Computed values

[r2SCAN meta-GGA] TiFe4Ga3 in Pmmm, no. 47: real part of the dielectric function at 633 nm = -4.8, Im(ε) at 633 nm = 19
[r2SCAN meta-GGA] V3CoNi2 in P4/mmm, no. 123: log-log slope of magnetic moment versus volume = 7.66, modulus of hydrostatic compression = 206 GPa